Computed values

Q: What does DFT-PBEsol give for Pb2SrCaO6 (P4/mmm)?
A: The theoretical density is 7.133 g/cm3, the mean nearest-neighbour (NN) spacing is 2.274 Å, the cell parameter a is 5.945 Å, the unit-cell parameter c is 4.203 Å and the average distance from the Pb site to its 6 nearest neighbors is 2.102 Å.

Q: What does DFT-PBEsol give for NbLiO3 (P4/mbm)?
A: The theoretical density is 4.378 g/cm3, the mean nearest-neighbour (NN) spacing is 2.045 Å, the cell parameter a is 5.356 Å, the unit-cell parameter c is 3.910 Å and the closest interatomic contact involving niobium is 1.955 Å.
Experimentally, NbLiO3 (R3c) has a density of 4700 kg/m³, or 4.7 g/cm³ (single crystal, trigonal 3m).

Q: What does DFT-PBEsol give for MoWS6 (P4/mmm)?
A: The theoretical density is 3.938 g/cm3, the mean nearest-neighbour (NN) spacing is 2.315 Å, the cell parameter a is 4.633 Å, the unit-cell parameter c is 9.274 Å and the average distance from the Mo site to its 6 nearest neighbors is 2.320 Å.

Q: What does DFT-PBEsol give for InCuO2 (R3m)?
A: The theoretical density is 6.491 g/cm3, the mean nearest-neighbour (NN) spacing is 2.049 Å, the cell parameter a is 3.426 Å, the unit-cell parameter c is 15.88 Å and the average distance from the In site to its 4 nearest neighbors is 2.111 Å.

Q: What does DFT-PBEsol give for Li2AuGe (F-43m) (-0.8% uniaxial strain along [001])?
A: The theoretical density is 8.126 g/cm3, the mean nearest-neighbour (NN) spacing is 2.660 Å, the distance from gold to the closest atom in its first coordination shell is 2.660 Å, the maximum distance from Au to its first-shell neighbors is 2.660 Å and the average transverse strain is 0.331 %.

Task: estimate the DFT-PBE result for W3TaO8 (Cmmm).
Answer: theoretical density 10.31 g/cm3, mean nearest-neighbour (NN) spacing 2.007 Å, cell parameter a 7.050 Å, cell length b 7.074 Å, unit-cell parameter c 5.558 Å and average distance from the W site to its 6 nearest neighbors 2.048 Å

Q: What does rev-vdW-DF2 give for GePb2C2 (R3m)?
A: The theoretical density is 9.064 g/cm3, the mean nearest-neighbour (NN) spacing is 2.217 Å, the cell parameter a is 3.205 Å, the unit-cell parameter c is 63.16 Å and the Pb-site bond distance averaged over the first neighbor shell is 2.308 Å.

Q: What does DFT (LDA) give for rock-salt SiC (Fm-3m)?
A: The theoretical density is 4.147 g/cm3, the mean nearest-neighbour (NN) spacing is 2.002 Å, the cell parameter a is 4.005 Å and the closest interatomic contact involving silicon is 2.002 Å.
When SiC (phase not stated) is measured, the density is 3.21 g/cm³ (platelets).